DFT results

When Sb (R-3m) is measured, the bulk modulus is 38.7 GPa (trigonal, single crystal, 298 K, Reuss value from single-crystal elastic constants). At the PET-OMat-S (machine-learned potential) level, rhombohedral elemental antimony shows a bulk modulus of 39 GPa.

According to PBEsol, the (11-20) surface of VSnO2 (R-3m) (7.6 Å film) (remark: doubtful: the cells may be in different spin or electronic states, so their differences needn't come from the stated change) has a work function of 3.65 eV.

According to r²SCAN, Ga substituting for Ti in AlB2-type TiB2 (P6/mmm) (1 in 8) has a lattice constant a of 3.015 Å, a lattice constant c of 3.273 Å, a mean distance from the doped site to its 12 nearest neighbours of 2.408 Å and a change in volume per atom of 0.900 %.

At the PBEsol level, the (1 0 0) epsilon1-tricopper germanide surface (8.3 Å film) shows a surface energy of 1.14 J/m².

At the r²SCAN+D3(BJ) level, the (0 1 0) Ca2Cu2Ga surface (C2/c, no. 15) (11.1 Å film) shows a calculated band gap of 0.00 eV.

At the PBEsol level, MnAg8 (I4/mmm, no. 139) shows a density of states within about 0.4 eV of the Fermi level of 0.408 states/eV per atom, a spin polarisation near the Fermi level of -34.49 % and a largest spin moment on one atom of 4.003 μB.

According to PBEsol, Pb substituting for Ba (Pb_Ba) (site 2 of 2) in Ba2BiNbO6 (C2/c, no. 15) (1 in 8) has a substitution energy of 4.01 eV.

At the PBEsol level, FeCo4Si3 (Cmmm) shows a mean distance from Co to its 8 nearest neighbours of 2.411 Å.

According to r²SCAN, a (0001) film of Ru2IrO6 (about 8 Å thick ({111} on the underlying cubic axes)) has a work function of 5.58 eV.

According to BLYP, the (1 0 0) TaIr5 surface (Cmmm, no. 65) (3.9 Å film) has a density of states within about 0.2 eV of the Fermi level of 1.503 states/eV per atom.

At the PBEsol level, MnNi2Ga3 (P4/mmm) shows a volume of 12.1 Å³ per atom.

According to PBEsol, a film, in (100) orientation, of TiPdNiAu (about 8 Å thick, with Cu for the outermost Au) has a net moment of 0.09 μB per atom.

At the HSE06+D3 level, a nanosheet of Po2Bi2S (R-3m, no. 166) (1 layer) shows an ionization potential of 5.23 eV.

According to PET-OMat-S (machine-learned potential), RbSc5Te4Se4 (Cm, no. 8) has an energy of formation of -1.47 eV per atom.

At the r²SCAN level, Ta3Mo4 (I4/mmm, no. 139) shows an energy of formation of -0.20 eV per atom.

At the PBEsol level, Au substituting for Pt (Au_Pt) in Fe3Pt (Pm-3n, no. 223) (1 in 8) shows a density of states within about 0.4 eV of the Fermi level of 0.890 states/eV per atom, a spin polarisation near the Fermi level of -45.28 %, a net spin moment of the cell of 67.25 μB and a largest spin moment on one atom of 2.711 μB.